Calculated properties

AgNi(CO3)2 in C2/c was studied in r2SCAN+U, where its mean atoms-in-molecules (AIM) basin volume for Ag equals 15.1 Å^3, its mean atoms-in-molecules (AIM) basin volume for Ni equals 9.8 Å^3, its mean atoms-in-molecules (AIM) basin volume for C equals 3.0 Å^3 and its mean atoms-in-molecules (AIM) basin volume for O equals 12.4 Å^3.
Within DFT-r2SCAN, NaLiMnSe3 in P21/m is found to have a distance between the nearest lithium and selenium atoms of 2.43 Å, a distance between the nearest manganese and selenium atoms of 2.50 Å and a distance between the nearest sodium and selenium atoms of 3.01 Å.
Within DFT-r2SCAN, TbErAc2O6 in P21/c is found to have a distance between the nearest erbium and oxygen atoms of 2.23 Å, a distance between the nearest terbium and oxygen atoms of 2.27 Å and a distance between the nearest actinium and oxygen atoms of 2.47 Å.
Within DFT-r2SCAN, Ba3CdPu2O9 in P-3m1 is found to have an E_form of -2.90 eV/atom.